Relaxed structures from a DFT study of Sc on Si's site at the Si core of the basal 90° Shockley partial in SiC (P63mc)

They can include metastable forms and reference structures, such as a clean host or a free molecule. Learned potentials proposed many of the starting structures, and made any amorphous part.

The defect in the dipole's cell (C448ScSi447, charge -1), relaxed in r2SCAN:
896
Lattice="19.5304 -20.1947 -1.4829 17.7455 20.1947 1.5496 0 0 12.3107" pbc="T T T"
C 7.012 -2.977 -0.085
Si 5.332 -2.253 -0.105
C 19.103 -17.966 -0.037
Si 20.901 -17.343 -0.037
C 15.691 -15.424 -0.016
C 20.983 -15.448 -0.012
Si 17.464 -14.801 -0.01
Si 22.776 -14.825 -0.005
C 17.502 -12.907 0.012
C 22.815 -12.92 0.022
Si 15.739 -12.276 0.014
Si 21.042 -12.286 0.02
Si 26.388 -12.313 0.046
C 10.435 -10.415 0.024
C 15.742 -10.397 0.033
C 21.053 -10.39 0.04
Si 13.97 -9.779 0.033
Si 19.273 -9.76 0.041
Si 24.618 -9.747 0.05
C 8.652 -7.95 0.005
Si 10.422 -7.357 0.037
C 31.809 -5.316 0.026
Si 6.934 -4.853 -0.034
Si 28.179 -4.575 0.036
C 33.733 -2.81 -0.009
C 28.169 -2.602 0.001
Si 31.967 -2.149 -0.024
C 26.396 -10.395 0.052
C 13.946 -7.9 0.052
C 19.251 -7.864 0.061
C 24.614 -7.83 0.065
C 29.967 -7.824 0.052
Si 15.698 -7.259 0.061
Si 21.022 -7.231 0.067
Si 26.398 -7.177 0.067
C 10.414 -5.507 0.062
C 15.647 -5.376 0.086
C 20.968 -5.34 0.089
C 26.382 -5.256 0.081
Si 12.14 -4.819 0.085
Si 17.393 -4.728 0.092
Si 22.737 -4.693 0.096
C 12.085 -2.934 0.133
C 17.278 -2.837 0.116
C 22.62 -2.801 0.127
Si 15.482 -2.22 0.126
Si 20.793 -2.188 0.121
Si 26.225 -2.076 0.133
C 20.576 -0.307 0.14
Si 18.769 0.32 0.131
Si 10.321 -2.407 0.156
C 15.255 -0.336 0.154
Si 13.428 0.278 0.199
Si 24.047 0.369 0.197
C 25.841 -0.222 0.303
C 9.898 -0.573 0.452
C 8.311 -0.557 1.1
C 29.621 -0.195 1.302
C 4.436 -2.871 1.446
Si 7.89 -2.391 1.441
Si 2.713 -2.208 1.446
C 2.932 -0.312 1.408
Si 4.76 0.295 1.363
Si 31.411 0.386 1.424
C 4.938 2.187 1.428
Si 6.777 2.769 1.437
Si 18.245 -17.331 1.504
C 23.656 -15.469 1.53
C 18.329 -15.439 1.525
Si 14.834 -14.777 1.526
Si 20.11 -14.811 1.531
C 14.861 -12.894 1.548
Si 13.095 -12.272 1.55
Si 7.767 -7.351 1.538
C 7.781 -5.493 1.52
C 30.998 -2.758 1.529
Si 34.669 -2.184 1.522
Si 29.209 -2.051 1.5
C 34.879 -0.289 1.486
Si 36.683 0.336 1.497
C 31.588 2.274 1.497
Si 33.361 2.882 1.51
Si 28.167 3.021 1.525
C 6.819 4.678 1.494
C 28.181 4.868 1.541
Si 29.949 5.451 1.538
Si 10.422 10.439 1.544
C 15.795 12.31 1.529
C 21.099 12.286 1.532
Si 17.584 12.93 1.526
Si 22.871 12.885 1.534
Si 12.238 12.975 1.528
C 17.641 14.827 1.504
C 22.908 14.766 1.51
Si 14.097 15.486 1.501
Si 19.435 15.454 1.498
C 19.553 17.355 1.467
Si 17.81 17.998 1.468
C 20.152 -12.912 1.554
C 25.487 -12.944 1.577
Si 18.384 -12.282 1.555
Si 23.712 -12.294 1.567
C 13.097 -10.406 1.565
C 18.391 -10.394 1.575
C 23.724 -10.388 1.584
Si 11.322 -9.806 1.562
Si 16.616 -9.765 1.576
Si 21.942 -9.754 1.584
Si 27.288 -9.746 1.595
C 11.307 -7.944 1.575
C 16.591 -7.875 1.597
C 21.928 -7.851 1.603
C 27.293 -7.818 1.602
Si 13.056 -7.298 1.592
Si 18.353 -7.243 1.603
Si 23.706 -7.209 1.608
Si 29.077 -7.17 1.59
C 13.022 -5.424 1.619
C 18.296 -5.356 1.626
C 23.665 -5.311 1.628
C 29.09 -5.235 1.577
Si 9.542 -4.917 1.602
Si 14.754 -4.753 1.63
Si 20.054 -4.714 1.632
Si 30.923 -4.659 1.563
Si 25.445 -4.646 1.632
C 10.509 2.085 1.649
C 21.251 2.222 1.648
C 26.431 2.388 1.639
Si 12.302 2.769 1.648
Si 17.701 2.834 1.642
Si 22.987 2.877 1.647
C 12.233 4.671 1.605
C 17.612 4.72 1.613
C 22.922 4.759 1.612
Si 8.626 5.288 1.561
Si 14.017 5.33 1.604
Si 19.378 5.36 1.609
Si 24.663 5.433 1.597
C 8.633 7.22 1.555
C 13.982 7.237 1.579
C 19.333 7.249 1.585
C 24.644 7.301 1.578
C 29.958 7.32 1.558
Si 12.198 7.864 1.57
Si 17.553 7.876 1.579
Si 22.866 7.897 1.58
Si 28.181 7.922 1.562
C 12.192 9.778 1.551
C 17.537 9.767 1.557
C 22.859 9.768 1.563
Si 15.766 10.405 1.551
Si 21.085 10.395 1.557
Si 26.399 10.381 1.566
C 9.559 -3.086 1.666
C 14.653 -2.861 1.662
C 19.935 -2.823 1.657
C 25.351 -2.747 1.669
Si 12.869 -2.261 1.682
Si 18.126 -2.203 1.657
Si 23.487 -2.158 1.67
C 17.92 -0.32 1.671
C 23.219 -0.282 1.722
Si 16.106 0.307 1.683
Si 21.419 0.335 1.683
C 15.936 2.198 1.651
C 12.578 -0.378 1.764
Si 10.706 0.186 1.892
Si 26.623 0.544 1.884
Si 7.492 0.208 2.746
Si 28.833 0.548 2.806
C 5.621 -0.355 2.873
C 19.103 -17.966 3.041
Si 20.901 -17.343 3.041
Si 6.934 -4.853 3.045
C 7.012 -2.976 2.993
Si 5.334 -2.251 2.972
C 32.237 -0.262 2.976
Si 2.073 0.324 2.956
Si 34.036 0.349 3.02
C 7.684 2.107 2.967
C 2.24 2.217 2.979
C 34.206 2.24 3.046
C 29.01 2.393 3.041
Si 4.055 2.828 2.975
Si 30.768 2.943 3.043
Si 5.929 5.334 3.034
C 14.972 14.843 3.043
C 20.286 14.814 3.041
Si 22.069 15.422 3.041
Si 16.777 15.466 3.038
C 16.893 17.367 3.011
C 15.69 -15.424 3.062
C 20.984 -15.449 3.066
Si 17.463 -14.801 3.068
Si 22.776 -14.826 3.073
C 17.502 -12.907 3.09
C 22.815 -12.92 3.1
Si 15.738 -12.276 3.091
Si 21.042 -12.286 3.098
Si 26.388 -12.314 3.124
C 10.447 -10.416 3.094
C 15.74 -10.397 3.11
C 21.053 -10.39 3.118
C 26.396 -10.396 3.13
Si 13.967 -9.779 3.11
Si 19.273 -9.76 3.119
Si 24.618 -9.747 3.127
C 8.655 -7.949 3.08
C 13.944 -7.9 3.129
C 19.251 -7.864 3.139
C 24.614 -7.83 3.143
C 29.969 -7.824 3.129
Si 10.423 -7.356 3.114
Si 15.698 -7.259 3.139
Si 21.022 -7.231 3.145
Si 26.398 -7.177 3.145
C 10.417 -5.506 3.138
C 31.811 -5.316 3.104
Si 28.179 -4.575 3.114
C 33.735 -2.81 3.068
C 28.169 -2.602 3.079
Si 31.968 -2.15 3.053
Si 9.544 2.693 3.139
C 9.526 4.627 3.119
C 14.931 4.706 3.149
C 20.277 4.726 3.149
C 25.547 4.831 3.136
C 30.815 4.816 3.071
Si 11.319 5.297 3.134
Si 16.706 5.35 3.145
Si 22.029 5.383 3.147
Si 27.301 5.467 3.091
C 11.306 7.22 3.112
C 16.66 7.246 3.118
C 21.994 7.267 3.123
C 27.298 7.326 3.1
Si 9.528 7.866 3.095
Si 14.878 7.872 3.113
Si 20.213 7.882 3.117
Si 25.519 7.915 3.114
C 9.531 9.789 3.084
C 14.861 9.771 3.087
C 20.203 9.766 3.071
C 25.517 9.775 3.105
Si 13.094 10.416 3.084
Si 18.431 10.399 3.088
Si 23.738 10.386 3.102
C 13.12 12.329 3.068
C 18.454 12.299 3.067
C 23.742 12.261 3.078
Si 14.917 12.945 3.064
Si 20.234 12.919 3.068
C 15.646 -5.376 3.164
C 20.968 -5.34 3.167
C 26.382 -5.256 3.159
Si 12.141 -4.819 3.162
Si 17.393 -4.728 3.17
Si 22.737 -4.693 3.174
C 12.086 -2.934 3.21
C 17.278 -2.837 3.194
C 22.62 -2.801 3.204
Si 10.323 -2.406 3.233
Si 15.482 -2.22 3.204
Si 20.793 -2.188 3.199
Si 26.224 -2.076 3.211
C 15.255 -0.336 3.231
C 20.576 -0.307 3.218
Si 18.769 0.32 3.208
C 13.243 2.169 3.2
C 18.605 2.21 3.184
C 23.868 2.258 3.192
Si 15.018 2.816 3.185
Si 20.358 2.846 3.18
Si 25.57 2.971 3.176
Si 13.427 0.278 3.276
Si 24.047 0.369 3.275
C 25.841 -0.222 3.379
C 9.899 -0.572 3.529
C 8.312 -0.554 4.176
C 29.621 -0.195 4.38
Si 4.759 0.295 4.441
C 4.438 -2.864 4.522
Si 7.894 -2.387 4.517
Si 2.712 -2.209 4.524
C 2.931 -0.311 4.487
Si 31.411 0.386 4.501
C 4.938 2.187 4.505
Si 6.777 2.769 4.515
C 19.551 17.366 4.538
Si 17.809 18.001 4.544
C 18.004 19.898 4.519
Si 18.245 -17.331 4.582
C 23.656 -15.469 4.608
C 18.329 -15.439 4.603
Si 14.834 -14.777 4.604
Si 20.11 -14.811 4.608
C 14.861 -12.894 4.626
C 20.152 -12.912 4.632
Si 13.095 -12.272 4.628
Si 18.384 -12.282 4.633
Si 23.712 -12.294 4.645
C 13.095 -10.406 4.645
Si 11.319 -9.807 4.642
Si 7.768 -7.35 4.615
C 7.785 -5.49 4.598
Si 30.924 -4.66 4.64
C 30.998 -2.758 4.606
Si 34.67 -2.185 4.601
Si 29.209 -2.051 4.577
C 34.879 -0.29 4.564
Si 36.683 0.336 4.576
C 31.587 2.274 4.574
Si 33.361 2.882 4.587
Si 28.167 3.019 4.602
C 6.819 4.678 4.571
C 28.182 4.866 4.617
Si 8.626 5.288 4.639
Si 29.95 5.45 4.615
C 8.633 7.22 4.633
C 19.324 7.223 4.642
C 29.96 7.319 4.635
Si 12.201 7.865 4.648
Si 17.552 7.877 4.65
Si 28.185 7.922 4.638
C 12.199 9.779 4.629
C 17.509 9.769 4.614
C 22.857 9.771 4.642
Si 10.426 10.439 4.622
Si 15.757 10.406 4.618
Si 21.067 10.387 4.613
Si 26.416 10.38 4.636
C 15.792 12.311 4.604
C 21.096 12.287 4.608
Si 17.584 12.931 4.604
Si 22.869 12.881 4.615
Si 12.24 12.975 4.606
C 17.641 14.83 4.578
C 22.908 14.766 4.588
Si 14.099 15.485 4.579
Si 19.431 15.469 4.569
C 25.487 -12.944 4.655
C 18.39 -10.394 4.653
C 23.724 -10.388 4.662
Si 16.615 -9.765 4.654
Si 21.942 -9.754 4.661
Si 27.289 -9.746 4.672
C 11.306 -7.945 4.654
C 16.59 -7.876 4.674
C 21.928 -7.851 4.68
C 27.294 -7.818 4.68
Si 13.055 -7.298 4.67
Si 18.352 -7.243 4.681
Si 23.706 -7.209 4.685
Si 29.078 -7.17 4.667
C 13.022 -5.424 4.697
C 18.296 -5.356 4.704
C 23.665 -5.311 4.706
C 29.091 -5.235 4.654
Si 9.545 -4.916 4.678
Si 14.753 -4.753 4.707
Si 20.054 -4.714 4.71
Si 25.445 -4.645 4.709
C 9.561 -3.085 4.743
C 14.653 -2.861 4.74
C 19.934 -2.823 4.735
C 25.351 -2.747 4.747
Si 18.126 -2.202 4.735
Si 23.486 -2.157 4.748
C 17.92 -0.319 4.749
C 10.509 2.086 4.726
C 15.935 2.197 4.729
C 21.25 2.225 4.725
C 26.433 2.385 4.714
Si 12.303 2.769 4.726
Si 17.698 2.832 4.719
Si 22.987 2.877 4.724
C 12.235 4.672 4.683
C 17.608 4.715 4.689
C 22.922 4.758 4.689
Si 14.02 5.331 4.682
Si 19.373 5.351 4.678
Si 24.663 5.432 4.675
C 13.987 7.238 4.657
C 24.645 7.301 4.657
Si 22.866 7.901 4.662
Si 12.869 -2.261 4.76
C 12.578 -0.378 4.842
C 23.219 -0.281 4.799
Si 16.105 0.307 4.761
Si 21.418 0.337 4.761
Si 10.706 0.186 4.969
Si 26.624 0.542 4.961
Si 7.493 0.209 5.825
Si 28.833 0.547 5.884
C 5.621 -0.354 5.952
Si 2.073 0.324 6.034
C 7.685 2.108 6.045
C 20.102 9.699 6.002
C 19.103 -17.966 6.118
Si 20.901 -17.343 6.118
C 15.69 -15.424 6.139
C 20.983 -15.449 6.143
Si 17.463 -14.801 6.145
Si 6.944 -4.837 6.121
C 7.02 -2.964 6.069
C 33.735 -2.81 6.146
Si 5.335 -2.249 6.05
Si 31.968 -2.15 6.131
C 32.237 -0.262 6.053
Si 34.036 0.349 6.098
C 2.24 2.217 6.058
C 34.206 2.24 6.124
C 29.01 2.393 6.119
Si 4.055 2.828 6.053
Si 30.768 2.943 6.121
C 30.814 4.815 6.149
Si 5.929 5.334 6.112
Si 18.422 10.392 6.138
C 13.122 12.329 6.147
C 18.455 12.302 6.141
Si 14.919 12.943 6.142
Si 20.234 12.953 6.143
C 14.974 14.842 6.121
C 20.279 14.846 6.102
Si 22.07 15.432 6.117
Si 16.781 15.465 6.116
C 16.895 17.366 6.09
Si 22.776 -14.826 6.151
C 17.501 -12.907 6.168
C 22.814 -12.92 6.177
Si 15.738 -12.276 6.169
Si 21.042 -12.286 6.176
Si 26.388 -12.314 6.201
C 10.442 -10.417 6.179
C 15.74 -10.397 6.188
C 21.052 -10.39 6.195
C 26.396 -10.396 6.207
Si 13.966 -9.779 6.188
Si 19.273 -9.76 6.196
Si 24.618 -9.747 6.205
C 8.653 -7.951 6.16
C 13.944 -7.901 6.207
C 19.251 -7.864 6.216
C 24.614 -7.83 6.221
C 29.97 -7.824 6.207
Si 10.421 -7.357 6.193
Si 15.697 -7.259 6.216
Si 21.022 -7.231 6.222
Si 26.398 -7.177 6.222
C 10.416 -5.506 6.217
C 15.646 -5.376 6.242
C 20.968 -5.34 6.244
C 26.382 -5.256 6.237
C 31.811 -5.316 6.182
Si 12.14 -4.819 6.24
Si 17.393 -4.728 6.247
Si 28.179 -4.575 6.192
C 28.169 -2.602 6.157
Si 9.544 2.693 6.217
C 9.526 4.627 6.196
C 14.933 4.708 6.227
C 20.274 4.733 6.228
C 25.551 4.822 6.209
Si 11.319 5.297 6.211
Si 16.71 5.353 6.223
Si 22.03 5.386 6.224
Si 27.303 5.464 6.167
C 11.307 7.22 6.189
C 16.668 7.25 6.198
C 21.995 7.268 6.201
C 27.306 7.323 6.175
Si 9.529 7.866 6.173
Si 14.884 7.874 6.192
Si 20.202 7.877 6.17
Si 25.529 7.912 6.191
C 9.532 9.789 6.161
C 14.873 9.773 6.17
C 25.553 9.773 6.164
Si 13.101 10.416 6.165
Si 23.773 10.377 6.181
C 23.746 12.262 6.157
Si 22.737 -4.693 6.252
C 12.086 -2.934 6.288
C 17.278 -2.837 6.272
C 22.62 -2.801 6.282
Si 10.322 -2.406 6.311
Si 15.482 -2.22 6.282
Si 20.793 -2.188 6.276
Si 26.224 -2.076 6.288
C 15.255 -0.336 6.309
C 20.576 -0.306 6.296
Si 18.77 0.322 6.286
C 13.244 2.17 6.278
C 18.605 2.211 6.262
C 23.868 2.257 6.269
Si 15.019 2.818 6.262
Si 20.357 2.852 6.259
Si 25.572 2.966 6.251
Si 13.428 0.278 6.354
Si 24.046 0.369 6.352
C 25.841 -0.222 6.457
C 9.899 -0.571 6.607
C 8.312 -0.552 7.257
C 29.621 -0.195 7.458
Si 4.759 0.295 7.519
C 4.438 -2.863 7.603
Si 7.893 -2.386 7.598
Si 2.712 -2.208 7.606
C 2.931 -0.311 7.565
C 34.879 -0.29 7.642
Si 31.411 0.386 7.579
C 4.938 2.188 7.584
Si 6.777 2.769 7.593
C 6.819 4.678 7.649
C 19.554 17.362 7.622
Si 17.811 17.999 7.623
C 18.005 19.897 7.596
Si 18.245 -17.331 7.66
C 23.656 -15.469 7.686
C 18.329 -15.439 7.681
Si 14.834 -14.777 7.682
Si 20.11 -14.811 7.686
C 14.861 -12.894 7.704
C 20.152 -12.912 7.71
C 25.487 -12.944 7.732
Si 13.095 -12.272 7.706
Si 18.384 -12.282 7.71
Si 23.712 -12.294 7.722
C 13.095 -10.406 7.724
C 18.39 -10.394 7.731
C 23.724 -10.388 7.739
Si 11.319 -9.807 7.723
Si 16.615 -9.765 7.731
Si 21.942 -9.754 7.739
Si 27.289 -9.746 7.75
C 11.306 -7.945 7.732
Si 7.767 -7.35 7.692
Si 13.055 -7.298 7.748
Si 29.078 -7.17 7.745
C 7.785 -5.49 7.675
C 29.091 -5.235 7.732
Si 30.924 -4.66 7.718
C 30.998 -2.758 7.684
Si 34.67 -2.185 7.678
Si 29.209 -2.051 7.655
Si 36.683 0.336 7.653
C 31.587 2.274 7.652
Si 33.36 2.882 7.665
Si 28.167 3.019 7.68
C 28.182 4.866 7.696
Si 8.626 5.288 7.716
Si 29.95 5.45 7.693
C 8.634 7.22 7.711
C 13.988 7.239 7.735
C 19.338 7.256 7.74
C 24.672 7.269 7.734
C 29.961 7.318 7.714
Si 12.203 7.865 7.725
Si 17.561 7.884 7.734
Si 22.902 7.888 7.735
Si 28.185 7.92 7.718
C 23.063 9.702 7.718
C 12.2 9.778 7.706
C 17.546 9.773 7.712
Si 10.427 10.439 7.699
Si 15.776 10.406 7.706
Sc 21.083 10.393 7.719
Si 26.408 10.377 7.721
C 15.796 12.31 7.684
C 21.101 12.492 7.682
Si 17.588 12.925 7.681
Si 22.871 12.921 7.687
Si 12.241 12.975 7.683
C 17.645 14.826 7.659
C 22.93 14.801 7.665
Si 14.1 15.485 7.657
Si 19.437 15.462 7.653
C 16.59 -7.876 7.752
C 21.928 -7.851 7.758
C 27.294 -7.818 7.757
Si 18.352 -7.243 7.758
Si 23.706 -7.209 7.763
C 13.022 -5.424 7.775
C 18.296 -5.356 7.782
C 23.665 -5.311 7.784
Si 9.544 -4.916 7.758
Si 14.753 -4.753 7.785
Si 20.054 -4.714 7.788
Si 25.445 -4.645 7.787
C 9.56 -3.084 7.822
C 14.653 -2.861 7.818
C 19.934 -2.823 7.812
C 25.351 -2.747 7.825
Si 12.869 -2.261 7.837
Si 18.126 -2.202 7.812
Si 23.486 -2.157 7.825
C 17.92 -0.319 7.826
Si 16.106 0.308 7.839
Si 21.418 0.338 7.839
C 10.509 2.086 7.804
C 15.937 2.2 7.807
C 21.249 2.226 7.803
C 26.432 2.385 7.794
Si 12.303 2.769 7.803
Si 17.701 2.837 7.797
Si 22.987 2.877 7.802
C 12.235 4.672 7.76
C 17.613 4.723 7.768
C 22.924 4.757 7.767
Si 14.02 5.332 7.759
Si 19.379 5.368 7.764
Si 24.675 5.417 7.752
C 12.578 -0.378 7.92
C 23.219 -0.281 7.877
Si 10.706 0.186 8.048
Si 26.624 0.542 8.039
Si 7.493 0.21 8.903
C 5.621 -0.355 9.03
Si 28.833 0.547 8.961
C 7.012 -2.976 9.147
Si 5.334 -2.25 9.129
C 32.237 -0.262 9.131
Si 2.073 0.324 9.112
C 7.685 2.108 9.123
C 2.24 2.217 9.136
Si 4.055 2.828 9.131
C 19.103 -17.966 9.196
Si 20.901 -17.343 9.196
C 15.69 -15.424 9.217
C 20.983 -15.448 9.221
Si 17.463 -14.801 9.223
Si 22.776 -14.825 9.228
C 17.502 -12.907 9.245
Si 15.738 -12.276 9.247
C 8.655 -7.95 9.24
Si 6.934 -4.853 9.198
C 33.735 -2.81 9.224
C 28.169 -2.602 9.234
Si 31.968 -2.15 9.209
Si 34.036 0.35 9.175
C 34.206 2.24 9.201
C 29.01 2.393 9.197
Si 30.768 2.943 9.199
C 30.814 4.815 9.227
Si 5.929 5.334 9.189
Si 27.303 5.464 9.247
Si 9.529 7.866 9.25
C 9.532 9.789 9.238
C 14.873 9.773 9.249
Si 13.101 10.416 9.242
Si 23.774 10.376 9.25
C 13.122 12.329 9.225
C 18.456 12.3 9.228
C 23.745 12.262 9.231
Si 14.92 12.943 9.22
Si 20.234 12.953 9.219
C 14.974 14.842 9.199
C 20.279 14.846 9.216
Si 22.07 15.432 9.194
Si 16.781 15.465 9.194
C 16.895 17.366 9.168
C 22.814 -12.92 9.255
Si 21.042 -12.286 9.253
Si 26.388 -12.313 9.279
C 10.447 -10.416 9.264
C 15.74 -10.397 9.266
C 21.053 -10.39 9.273
C 26.396 -10.396 9.285
Si 13.967 -9.779 9.267
Si 19.273 -9.76 9.274
Si 24.618 -9.747 9.282
C 13.944 -7.9 9.285
C 19.251 -7.864 9.294
C 24.614 -7.83 9.298
C 29.969 -7.824 9.285
Si 10.422 -7.356 9.271
Si 15.698 -7.259 9.294
Si 21.022 -7.231 9.3
Si 26.398 -7.177 9.3
C 10.416 -5.506 9.295
C 15.646 -5.376 9.319
C 20.968 -5.34 9.322
C 26.382 -5.256 9.314
C 31.81 -5.316 9.259
Si 12.141 -4.819 9.318
Si 17.393 -4.728 9.325
Si 22.737 -4.693 9.329
Si 28.179 -4.575 9.269
C 17.278 -2.837 9.349
C 18.605 2.211 9.34
C 23.868 2.257 9.347
Si 9.544 2.693 9.295
Si 15.019 2.818 9.34
Si 20.357 2.851 9.336
Si 25.572 2.966 9.333
C 9.526 4.627 9.274
C 14.933 4.708 9.305
C 20.274 4.733 9.309
C 25.551 4.822 9.296
Si 11.319 5.297 9.289
Si 16.71 5.353 9.302
Si 22.03 5.385 9.301
C 11.307 7.22 9.266
C 16.668 7.25 9.278
C 21.995 7.267 9.277
C 27.306 7.323 9.257
Si 14.884 7.873 9.271
Si 20.2 7.873 9.305
Si 25.53 7.911 9.268
C 25.553 9.772 9.281
Si 18.421 10.389 9.28
C 12.086 -2.934 9.366
C 22.62 -2.801 9.36
Si 10.322 -2.407 9.39
Si 15.482 -2.22 9.359
Si 20.793 -2.188 9.354
Si 26.225 -2.075 9.366
C 15.255 -0.336 9.386
C 20.576 -0.306 9.373
Si 13.428 0.278 9.432
Si 18.77 0.322 9.363
Si 24.046 0.369 9.43
C 13.244 2.17 9.355
C 20.097 9.692 9.435
C 25.841 -0.222 9.535
C 9.898 -0.573 9.685
C 8.311 -0.557 10.333
C 29.621 -0.195 10.535
C 2.932 -0.311 10.643
Si 4.76 0.295 10.597
Si 18.245 -17.331 10.737
C 4.436 -2.872 10.679
Si 7.89 -2.391 10.674
Si 2.713 -2.208 10.684
Si 29.208 -2.051 10.733
C 34.879 -0.289 10.72
Si 36.683 0.336 10.731
Si 31.411 0.386 10.656
C 4.938 2.187 10.661
C 31.587 2.275 10.73
Si 6.777 2.769 10.671
Si 33.36 2.882 10.743
C 6.819 4.678 10.727
C 17.641 14.829 10.74
C 22.908 14.765 10.741
Si 14.099 15.485 10.734
Si 19.431 15.469 10.739
C 19.551 17.366 10.707
Si 17.808 18.002 10.702
C 18.004 19.898 10.674
C 23.656 -15.469 10.763
C 18.329 -15.439 10.758
Si 14.834 -14.777 10.76
Si 20.11 -14.811 10.764
C 14.861 -12.894 10.782
C 20.152 -12.912 10.787
C 25.487 -12.944 10.81
Si 13.095 -12.272 10.784
Si 18.384 -12.282 10.788
Si 23.712 -12.294 10.8
C 13.097 -10.406 10.803
C 18.391 -10.394 10.808
C 23.724 -10.388 10.817
Si 11.322 -9.806 10.802
Si 16.616 -9.765 10.809
Si 21.942 -9.754 10.816
Si 27.288 -9.746 10.827
C 11.307 -7.944 10.811
C 16.591 -7.875 10.83
C 21.928 -7.851 10.835
C 27.293 -7.818 10.835
Si 7.767 -7.351 10.77
Si 13.056 -7.298 10.826
Si 18.353 -7.243 10.836
Si 23.706 -7.209 10.841
Si 29.077 -7.17 10.822
C 7.781 -5.493 10.753
C 29.09 -5.235 10.81
Si 9.542 -4.917 10.834
Si 30.923 -4.659 10.795
C 30.998 -2.758 10.761
Si 34.669 -2.185 10.756
Si 28.167 3.02 10.759
C 12.235 4.672 10.838
C 17.607 4.714 10.847
C 22.922 4.758 10.845
C 28.182 4.866 10.775
Si 8.626 5.288 10.794
Si 14.019 5.331 10.837
Si 24.664 5.432 10.829
Si 29.95 5.45 10.772
C 8.633 7.22 10.788
C 13.987 7.238 10.812
C 19.323 7.221 10.839
C 24.646 7.3 10.81
C 29.961 7.319 10.793
Si 12.201 7.865 10.803
Si 17.552 7.876 10.82
Si 22.866 7.899 10.809
Si 28.186 7.922 10.797
C 12.199 9.779 10.783
C 17.507 9.768 10.812
C 22.857 9.769 10.794
Si 10.426 10.439 10.776
Si 15.757 10.406 10.794
Si 21.066 10.384 10.813
Si 26.416 10.38 10.807
C 15.793 12.311 10.764
C 21.096 12.285 10.764
Si 17.584 12.93 10.758
Si 22.869 12.88 10.762
Si 12.24 12.975 10.761
C 13.022 -5.424 10.853
C 18.296 -5.356 10.859
C 23.665 -5.311 10.861
Si 14.754 -4.753 10.863
Si 20.054 -4.714 10.865
Si 25.445 -4.645 10.865
C 9.559 -3.086 10.899
C 14.653 -2.86 10.896
C 19.934 -2.823 10.89
C 25.351 -2.747 10.902
Si 12.869 -2.261 10.915
Si 18.126 -2.202 10.89
Si 23.486 -2.157 10.903
C 17.92 -0.319 10.904
Si 16.105 0.306 10.916
Si 21.418 0.337 10.916
C 10.509 2.085 10.882
C 15.935 2.196 10.884
C 21.249 2.225 10.88
C 26.433 2.385 10.874
Si 12.303 2.769 10.881
Si 17.698 2.832 10.875
Si 22.987 2.877 10.879
Si 19.373 5.35 10.851
C 12.578 -0.378 10.997
C 23.219 -0.281 10.955
Si 10.706 0.185 11.125
Si 26.624 0.542 11.118
Si 7.492 0.207 11.98
Si 28.833 0.547 12.039
C 5.62 -0.357 12.107
C 32.236 -0.262 12.209
Si 2.073 0.325 12.19
C 7.684 2.106 12.2
C 2.24 2.217 12.213
Si 4.055 2.828 12.208
C 16.893 17.367 12.246
Si 34.035 0.35 12.253
C 34.206 2.24 12.279
C 29.01 2.393 12.275
Si 30.768 2.943 12.277
C 30.815 4.816 12.305
Si 5.929 5.334 12.267
Si 27.301 5.467 12.324
C 11.306 7.22 12.343
C 27.298 7.327 12.333
Si 9.528 7.866 12.327
Si 25.52 7.914 12.345
C 9.531 9.789 12.316
C 14.86 9.771 12.333
C 25.517 9.774 12.34
Si 13.093 10.416 12.323
Si 18.431 10.398 12.329
Si 23.737 10.385 12.329
C 13.12 12.329 12.303
C 18.454 12.299 12.303
C 23.742 12.261 12.311
Si 14.917 12.945 12.298
Si 20.234 12.918 12.297
C 14.972 14.843 12.278
C 20.286 14.813 12.277
Si 22.069 15.421 12.271
Si 16.777 15.466 12.272
C 13.243 2.169 12.433
C 18.605 2.21 12.418
C 23.868 2.258 12.425
Si 9.543 2.692 12.372
Si 15.018 2.816 12.418
Si 20.358 2.846 12.416
Si 25.57 2.971 12.409
C 9.526 4.627 12.351
C 14.931 4.706 12.383
C 20.277 4.725 12.389
C 25.547 4.831 12.37
Si 11.319 5.296 12.366
Si 16.706 5.35 12.38
Si 22.029 5.382 12.379
C 16.66 7.245 12.358
C 21.994 7.266 12.356
Si 14.877 7.872 12.35
Si 20.212 7.881 12.357
C 20.203 9.765 12.361
C 18.006 19.896 13.752
